Calculated properties

Formula, Symmetry, Case, Theory, Remark, Result
MoN(0001)/w-AlN(0001)/MoN(0001) junction in short circuit with N termination of both electrodes, -, "8 cation layers thick, NiAs-type MoN strained to match the film, abrupt interfaces, single domain", TASK on r2SCAN+rVV10 geometries, the same calculation in r2SCAN+rVV10 missed its lab check; an electrode reconstructed; includes any change in the interface's bonding, switching-induced shift of the electron injection barrier (P away from minus toward the electrode) -0.91 eV
one N atom replacing one O atom in amorphous In-Zn oxide (In:Zn atomic ratio 1:5), -, "n-type limit (EF at the CBM), ½N2 and ½O2 reservoirs, O site with pre-defect bonds to Zn of 1.94, 1.96, 1.96 and 2.03 Å", HSE06 (relaxed in HSE06), "a learned potential made the glass; not checked against measurements, and a related check on crystals missed; one site in one model", "defect formation energy, q = +1 5.71 eV; defect formation energy, q = 0 4.91 eV; defect formation energy, q = -1 4.07 eV"
B-doped wurtzite AlN with B on 16.7% of cation sites, -, "(0001) film, biaxial strain ε = -3%, one quasi-random cation arrangement in an Al40B8N48 cell", DFT-LDA, not checked against measurements; linear only in small strains, open-circuit longitudinal sound velocity along the c axis 11.12 km/s
As-for-N substitution at the (10-10) 180° domain wall of wurtzite-structure AlN, -, "zigzag-type IDB*, defect charge state 0, defect coverage of one per 185 Å² of wall", r2SCAN+rVV10, not checked against measurements, absolute value of the defect energy difference between the two domains 0.000 eV
organosilicate glass (SiCOH) with 25% of the bridging O atoms replaced by CH2 (Si32C16O48H32 supercell), -, "one NH3 molecule, bottleneck of one cell, d(center–nearest atom) = 1.92 Å in the unperturbed host, guest–host d_min = 1.93 Å for H···H", transition-state theory on r2SCAN+rVV10, "not checked against measurements; the glass is a bond-switching model; a lower path may be missing; the top is approximate, as no saddle converged; uncertain by an order of magnitude or more; a real film may be far more permeable", common logarithm of that cell's permeation coefficient in mol/(m s Pa) for a dilute gas at 200 °C -23.9; common logarithm of that cell's permeation coefficient in mol/(m s Pa) for a dilute gas at 400 °C -21.5
"Pca21-phase HfO2 with scandium on 6.25% of its cation sites, 1.56% of its O sites vacant to compensate and a further 3.12% vacant without compensation", -, "zero stress, single Hf30Sc2O61 SQS, single domain, axis 1 ∥ long axis, axis 3 ∥ P (fluorite reference)", DFT (PBEsol), not checked against measurements, C11 364 GPa; C22 369 GPa; C33 363 GPa; C23 126 GPa; C13 116 GPa; C12 147 GPa
the gas-phase dissociative electron attachment e⁻ + BH2(CF3) → BH(CF3)⁻ + H, -, -, ωB97M-V//ωB97X-D3(BJ), not checked against measurements; a ground state's spin is unsure, thermodynamic threshold energy at 0 K 3.41 eV
the aqueous cleavage of the Sb-O bond of Sb(OH)2-OSb(OH)2 (a cluster model of the native oxide of a III-V compound of Sb) by water, -, "3 further explicit waters, in pure water, associative path", PBE0-D3(BJ)/SMD//B3LYP-D4, this method missed its lab check, "ΔG(separated reactants → reactant complex) at 25 °C 9.3 kJ mol⁻¹; Gibbs free energy of the first transition state (Sb-O bond formation) relative to the separated reactants at 25 °C 17.1 kJ mol⁻¹; ΔG for forming the first intermediate, an adduct, from the separate reactants at 25 °C 12.2 kJ mol⁻¹; Gibbs energy ΔG of the 2nd intermediate (addition complex) relative to the infinitely separated reactants at 25 °C 59.6 kJ mol⁻¹; free energy at 25 °C of the third activated complex (2 hydrogen transfers) with the separated reactants taken as zero 62.6 kJ mol⁻¹; Gibbs free energy change for forming the third intermediate (adduct) from the isolated reactants at 25 °C 20.3 kJ mol⁻¹"
fluorite-type CoSi2, -, "Co-vacancy-assisted migration of Co-site Ru, path: the lowest for long-range travel", DFT (PBEsol), a rival form or path lies close; not checked against measurements, diffusion barrier at -1.5% volume change under isotropic (hydrostatic) strain 2.392 eV; diffusion barrier at +1.5% volume change under isotropic (hydrostatic) strain 2.205 eV; diffusion barrier with -2% equibiaxial strain applied in the (001) plane (most favourable orientation) 2.231 eV; diffusion barrier with +2% equibiaxial strain applied in the (001) plane (most favourable orientation) 1.996 eV; lowest migration barrier over all orientations with uniaxial stress along [100] giving -1% strain 2.234 eV; lowest migration barrier over all orientations with uniaxial stress along [100] giving +1% strain 2.219 eV
Σ35 (513)[11-2] symmetric tilt grain boundary in rock-salt TiC, -, -, PBEsol + Landauer transport, the same calculation in r2SCAN missed its lab check on pure metals' clean boundaries, RA 8.72 fΩ m²; average probability of electron reflection 73.7 %; Landauer conductance per unit cross-sectional area 0.08447 ×10¹⁵ S/m²
Nb2N, P-31m, "Co migration by the vacancy mechanism, on Nb's site, paired with a vacancy of Nb", optB86b-vdW on r2SCAN geometries, -, μ(Co) in the lowest-energy state 0.72 μB
Ge–O hydrolysis of SiGe oxide by liquid water (cluster model: Ge(OH)3-OSiH3), -, "competing associative path, not the lowest found, 3 extra explicit waters, pure water", ωB97M-V/SMD//B3LYP-D4, this method missed its lab check, Δ‡G at 25 °C (greatest increase from the reactants or any preceding local minimum) 51.9 kJ mol⁻¹
gaseous Rh(CO)(NO), -, name: carbonyl(nitrosyl)rhodium, binary-encounter-Bethe (BEB) theory on Hartree-Fock orbitals with an ωB97M-V threshold, not checked against measurements; its ionization threshold is unsure; Hartree-Fock's electronic state may differ from DFT's, total electron impact ionisation cross-section at 70 eV 10.7 Å²; total electron impact ionisation cross-section at 100 eV 10.9 Å²; total electron impact ionisation cross-section at 200 eV 9.32 Å²; total electron impact ionisation cross-section at 500 eV 5.83 Å²; total electron impact ionisation cross-section at 1000 eV 3.63 Å²
Al(CH3CH(CH2)CH3)2(acac) adsorbed on Al/Co-terminated CoAl(110), -, acac: acetylacetonate, rev-vdW-DF2, -, ΔZPE_ads -0.06 eV; net QTAIM charge on the adsorbate -1.44 e; ΔΦ upon adsorption (1 adsorbate per 1.6 nm²) -0.59 eV; harmonic ν_max of the adsorbate 3023 cm⁻¹
gas-phase dissociative ionization e⁻ + AlCl(NEtMe) → Al(NEtMe)⁺ + Cl + 2 e⁻, -, -, CCSD(T)//ωB97X-D3(BJ), not checked against measurements, thermodynamic threshold energy at 0 K 11.11 eV
the gas-phase dissociative ionization e⁻ + SiHFBrI → SiFBrI + H⁺ + 2 e⁻, -, -, r2SCAN-D4//ωB97X-D3(BJ), not checked against measurements, thermodynamic threshold energy at 0 K 17.19 eV